formula & symmetry & system & theory & remark & result \\
\hline
TaN & P-6m2, #187 & (10-10) cleavage with Pd replacing Ta atoms at the fracture plane, WC-type structure, 2.95 Pd per nm² or 1 per 4 primitive cells of the plane, neutral cell, cut between atomic planes 1.70 Å apart, with N outermost on one side and Ta on the other, with Pd in the crystal before cleaving & r2SCAN & r2SCAN probably overstates the clean faces' magnetism & Bader charge of Pd -0.01 e; shortest Pd-N distance 2.379 Å; expansion normal to the sheet 0.04 Å \\
bare Pd(111) & - & surface Pd atom (bonded to 9 Pd, and to C and Mo of the adsorbate; 0.1 Å above the adsorbate-free surface's top heavy atom) beside intact adsorbed Mo(CO)6, coverage 0.95 per nm² & r2SCAN on r2SCAN+rVV10 geometries & at best metastable, as a reacted form is lower & Bader charge of Pd (ground state) -0.01 e; Bader charge of Pd (with the core hole, counting its charge) 0.18 e \\
Pd atom dissolved interstitially in amorphous Mo2C & - & relaxed from the largest voids, mean over sites & r2SCAN & a learned potential made the glass & Bader charge of Pd (at the easiest hop's saddle) -0.56 e; Bader volume of Pd (at the easiest hop's saddle) 16.4 Å³; magnetic moment of Pd (at the easiest hop's saddle) 0 μB; distance from Pd to its nearest atom (at the easiest hop's saddle) 2.16 Å \\
NbC & Fm-3m & Pd on Nb's site & r2SCAN & - & Bader charge of Pd 0.44 e; magnetic moment of Pd 0 μB; relaxation volume 0.2 Å³; shortest Pd-C distance 2.29 Å \\